Calculated properties

NbMoRuCo [F-43m], +1.2% uniaxial strain along [111] / MN15-L / total magnetic moment per atom: 0.9 μB per atom